Calculated properties

Al$_3$GaO$_6$ in R32, #155
functional: SevenNet-0+D3(BJ) (machine-learned potential)
energy of formation: -2.8 eV per atom

Cd$_2$SeS in Ima2, #46
functional: PBE
energy of formation: -0.6 eV per atom

B$_2$NAs in P$\bar{6}$m2, #187
functional: LDA
energy of formation: 0.6 eV per atom

Ga5NP2As2 in R3m
functional: LDA
remark: doubtful: it includes the strain energy of another functional's geometry
energy of formation: -0.3 eV per atom

Ni$_2$Pt$_3$Co$_2$Ru in P4mm, #99
functional: r2SCAN
remark: doubtful: it includes the strain energy of another functional's geometry
energy of formation: 0.0 eV per atom

VAg$_2$AsO$_6$ in P$\bar{1}$, #2
functional: PBE+U
energy of formation: -1.5 eV per atom

PbGe$_9$ in Imm2, #44
functional: PBEsol
energy of formation: 0.1 eV per atom

Al$_3$Ga$_2$Sc$_3$N$_8$ in Cm, #8
functional: LDA
remark: doubtful: it includes the strain energy of another functional's geometry
energy of formation: -1.5 eV per atom

GaAlAs2 in F-43m
functional: PBE
energy of formation: -0.4 eV per atom

SnSiGe$_2$ in Pmm2, #25
functional: PET-OMat-S (machine-learned potential)
energy of formation: 0.3 eV per atom

BiSb$_3$Te$_6$, 2D sheet
functional: PBE
energy of formation: -0.1 eV per atom

MoW$_3$O$_{12}$ in P4mm, #99
functional: PBEsol
energy of formation: -2.2 eV per atom

Nb$_3$TaP$_4$ in Cc, #9, Cc-type order, 50% pairs of dissimilar atoms
functional: r2SCAN
remark: doubtful: it includes the strain energy of another functional's geometry
energy of formation: -1.1 eV per atom

Ba$_2$N in R$\bar{3}$m, #166
functional: r2SCAN
remark: doubtful: it includes the strain energy of another functional's geometry
energy of formation: -0.6 eV per atom

WMo3N4 in P-6m2
functional: PBE
energy of formation: -0.4 eV per atom

Pt2BC2 in I4/mmm
functional: PBEsol
energy of formation: 1.0 eV per atom

MnFeB$_2$ in I$\bar{4}$m2, #119
functional: MACE-MPA-0 (machine-learned potential)
energy of formation: -0.5 eV per atom

AlScLa$_2$O$_6$ in Fm$\bar{3}$m, #225
functional: PBE
remark: doubtful: it includes the strain energy of another functional's geometry
energy of formation: -3.3 eV per atom

CoFe in Imma
functional: RPBE
remark: doubtful: it includes the strain energy of another functional's geometry
energy of formation: 0.1 eV per atom

Ta$_3$NbSi$_4$ in Pmmm, #47
functional: SCAN
remark: doubtful: it includes the strain energy of another functional's geometry
energy of formation: -0.2 eV per atom

Ga$_2$YN$_3$ in P$\bar{3}$m1, #164
functional: PBE
energy of formation: -0.5 eV per atom

VNbN$_2$ in P$\bar{6}$m2, #187
functional: PBEsol
energy of formation: -1.3 eV per atom

MoWO$_5$ in I4mm, #107
functional: optB88-vdW
energy of formation: -2.1 eV per atom

Sc$_2$InBN$_4$ in Cm, #8
functional: SevenNet-0 (machine-learned potential)
energy of formation: -0.9 eV per atom